Calculations on RaTl2Po2 in R-3m, #166 with r2SCAN+rVV10 shifted to the HSE06 gap yield a refractive index at 589 nm (across c) of 4.52 and a refractive index at 589 nm (along c) of 3.86.
With HSE06 hybrid DFT, we obtain for Rb2CuBrCl3 in Aea2, #41 a computed least direct gap of 2.46 eV.
With r2SCAN+rVV10, we obtain for BePH3 in C2 an electron mass (at 17° from a) of 0.64 m_e, an electron mass (along b) of 0.75 m_e and an electron mass (at 17° from the normal to the ab plane) of 0.83 m_e.
Calculations on YFeGe2 in P21/m, #11 with r2SCAN meta-GGA yield an electrons per atom (filled shells, Y 4d) of 2.1, a band centre from the Fermi level (filled shells, Y 4d) of -2.64 eV, an electrons per atom (filled shells, Fe 3d) of 7.0, a band centre from the Fermi level (filled shells, Fe 3d) of -2.13 eV, an electrons per atom (filled shells, Ge 4s) of 1.4 and a band centre from the Fermi level (filled shells, Ge 4s) of -9.18 eV.
With r2SCAN meta-GGA, we obtain for Sc5Ni in C2/m, #12 a states at the Fermi level of 0.84 per eV per atom.
Calculations on Ba2AgGa in P21/m with r2SCAN meta-GGA yield a permittivity at 633 nm (ε1) of -3.7 and a permittivity at 633 nm (ε2) of 14.
With r2SCAN+rVV10 shifted to the HSE06 gap, we obtain for C14H14Cl2N2O4 in P-1, #2 a refractive index at long wavelengths of 1.70, an electronic permittivity of 2.89, a refractive index at 589 nm of 1.73, a birefringence at long wavelengths of 0.075, a birefringence at 589 nm of 0.086 and a Abbe number of 35.
With r2SCAN meta-GGA, we obtain for Fe2Cu2Al3 in Cmmm, #65 an electrons per atom (filled shells, Fe 3d) of 6.8, a band centre from the Fermi level (filled shells, Fe 3d) of -2.78 eV, an electrons per atom (filled shells, Cu 3d) of 9.7, a band centre from the Fermi level (filled shells, Cu 3d) of -3.89 eV, an electrons per atom (filled shells, Al 3p) of 2.6 and a band centre from the Fermi level (filled shells, Al 3p) of -4.23 eV.
With r2SCAN meta-GGA, we obtain for TlInO2 in R-3m, #166 a computed least direct gap of 1.41 eV and a computed band gap with spin-orbit coupling of 0.86 eV.
Calculations on LaB2O4F in Pbca, #61 with r2SCAN meta-GGA yield an elastic constant (C11) of 124 GPa, an elastic constant (C12) of 42.4 GPa, an elastic constant (C13) of 30.8 GPa, an elastic constant (C22) of 171 GPa, an elastic constant (C23) of 84.6 GPa and an elastic constant (C33) of 185 GPa.
Calculations on Rh2IrTe6 in C2/m with r2SCAN meta-GGA yield a shear modulus of 48.7 GPa, a Young's modulus of 124 GPa, a Poisson ratio of 0.27, a density of 8.90 g/cm³, a hydrostatic bulk modulus of 85.5 GPa and a universal anisotropy index of 0.51.
With r2SCAN meta-GGA, we obtain for WMoNi14 in P4/mmm a formation energy of 0.01 eV per atom.
With r2SCAN+rVV10, we obtain for Na3Sr2EuBiSb2 in Amm2 a mean electron effective mass of 0.23 electron masses.
With r2SCAN meta-GGA, we obtain for Sr2Pd4ZnIn3 in P-4m2, #115 a volume of 22.7 Å³ per atom.
Calculations on Fr6Co2O5 in Cm, #8 with r2SCAN+U+rVV10 yield a formation energy of -1.24 eV per atom.
With r2SCAN meta-GGA, we obtain for Zr2CSb in R-3m, #166 an interband ε2 (3 eV) of 12 and an interband ε2 (5 eV) of 11.